tetragonal TbPd₂Si₂ [I4/mmm], (101) face, top layer half a plane of Tb, then Pd; r²SCAN; surface energy: 1.67 J/m²
Zr4AlC2 [Cmcm], (010) surface, ending in half a plane of Zr over Zr; r²SCAN; surface energy: 2.33 J/m²
RuAl$_{6}$ [Cmcm, no. 63], (110) facet, top layer Al, then 2 Al; r²SCAN; surface energy: 1.40 J/m²
Mn$_{2}$Ir [Cmcm, no. 63], (131) facet, top layer Mn$_{2}$Ir, then Mn$_{2}$Ir; r²SCAN; surface energy: 2.02 J/m²
Na$_{6}$CoS$_{4}$ [P6$_{3}$mc, no. 186], (11$\bar{2}$0) facet, top layer Na (out of NaS), then S (out of NaS), Na, Na$_{2}$CoS$_{2}$, Na, NaS, NaS and Na; r²SCAN; surface energy: 0.43 J/m²
Hf$_{3}$SiN [Cmcm, no. 63], (130) facet, top layer Si, then Hf; r²SCAN; surface energy: 1.78 J/m²
tetragonal TbAu₂Si₂ [I4/mmm], (101) face, top layer half a plane of Tb, then Au; r²SCAN; surface energy: 1.14 J/m²
La$_{3}$AgSiS$_{7}$ [P6$_{3}$, no. 173], (11$\bar{2}$0) facet, top layer La, then S, La and 2 S; r²SCAN; surface energy: 0.82 J/m²
Ba$_{4}$InP$_{4}$ [P4$_{2}$/nmc, no. 137], (100) facet, top layer Ba (out of BaP), then P (out of BaP) and Ba$_{2}$InP$_{2}$; r²SCAN+rVV10; surface energy: 0.70 J/m²
FeCo$_{2}$Al$_{3}$ [P4/mmm, no. 123], (103) facet, top layer FeCo$_{2}$Al$_{3}$, then FeCo$_{2}$Al$_{3}$; r²SCAN; surface energy: 2.23 J/m²
Fe$_{3}$Al$_{2}$B$_{2}$ [P2/m, no. 10], (100) facet, top layer Al, then Fe and FeAlB; r²SCAN; surface energy: 2.42 J/m²
beta-K2SO4-type rubidium tetrachlorocobaltate, (101) facet, top layer 2 Cl, then Rb; r²SCAN+U+rVV10; surface energy: 0.26 J/m²